Simulation summary

Formula, Symmetry, System, Functional, Remark, Result
Pd2BaP4, I4/mmm, -, WC, -, density of states within about 0.4 eV of the Fermi level 0.266 states/eV per atom
Rh4NiIn5, P4/mmm, "(101) surface, 9.2 Å film", r2SCAN-L, doubtful: it includes the strain energy of another functional's geometry, surface energy 1.66 J/m2